DFT results

When In4SiGeS10 [P1] is calculated with PBEsol, the hole effective mass mh* harmonically averaged over directions is 0.706 mₑ and the E_mix (ref. In2GeS5 and In2SiS5, both P1) is 0.065 meV per atom.

We ran r2SCAN on orthorhombic GaAl7Sb8 [Pmm2] and found that its hole effective mass mh* harmonically averaged over directions is 0.180 mₑ.